Calculated properties

[DFT-HSE06] La8AgCu2 (C2/m), (010) surface, 7.7 Å film: E_vac − EF = 2.92 eV
[DFT-r2SCAN] orthorhombic Nb2WSi6 (C222), Al_Si (next to 2 Nb, 9 Si and 3 W), doped with 2.08% aluminum: unit-cell parameter a = 4.722 Å, unit-cell edge length b = 8.251 Å, c = 6.541 Å, average distance from the dopant site to its 14 nearest neighbors = 2.829 Å, change in cell volume per atom = 0.252 %
[SevenNet-0 (machine-learned potential)] Sc6Al2O (Fm-3m), (111) surface, 20.2 Å film: surface energy σ = 1.19 J/m²
[DFT-r2SCAN] Fe2Pd6Ag, (001) film, about 8 Å thick (on the ordered crystal's own axes), with Mn for the outermost Fe: DOS within ~0.2 eV of EF = 0.529 states/eV per atom, DOS spin polarization near EF = -20.93 %, maximum spin magnetic moment on a single atom = 4.410 μB
[PET-OMat-S (machine-learned potential)] orthorhombic SrMg5In2 (Immm), Ge_In, 1/6 substitution: ΔE_sub = -0.43 eV
[vdW-DF3-opt1] monoclinic ZrMo2Se4Te2 (Cm), ultrathin sheet, 2-layer stack (remark: doubtful): E_vac − EF = 5.13 eV
[r2SCAN+SOC] tetragonal Hf2Ru (P4/mmm): DOS within ~0.2 eV of EF = 0.668 states/eV per atom
[r2SCAN-L] In5Al2Sb7 (Imm2), As substituting for Sb (site 3 of 4), 1 in 14 (remark: doubtful: it includes the strain energy of another functional's geometry): ΔE_sub = -0.23 eV
[DFT-PBEsol] Y3InN2 (P63/mmc): unit-cell parameter a = 3.468 Å, c = 21.27 Å
[HISS] orthorhombic CaNi2P4 (Fddd): DOS within ~0.4 eV of EF = 0.234 states/eV per atom
[DFT-r2SCAN] orthorhombic MgHgZnTe3 (Imm2): V/N = 32.5 Å^3/atom
[DFT-HSE06] orthorhombic ordered Mg0.75Hg0.25S (Cmmm), N_S (next to 2 Hg and 4 Mg), 1/16 substitution: calculated width of the largest electronic gap close to EF = 1.914 eV, calculated energy separation between the highest filled and lowest empty states = 0.000 eV
[DFT-HSE06] orthorhombic Si2CGe (Fmm2), (100) surface, 12.2-Å-thick slab: ionization energy = 5.16 eV
[PBEsol+DMFT] β-FeSi2, Be_Si (site 1 of 2), doped with 6.25% beryllium: max. long-lived d moment (PM state) = 1.081 μB, maximum instantaneous local moment of a d shell = 1.881 μB
[r2SCAN+D3(BJ)] rhombohedral YZrP2 (R-3m), (10-10) surface, 7.7-Å-thick slab: E_vac − EF = 3.84 eV
[DFT-PBEsol] triclinic Pt2Pd4GeSi2 (P1), V_Si⁰ (site 2 of 2), 27-atom host supercell: DOS within ~0.4 eV of EF = 0.376 states/eV per atom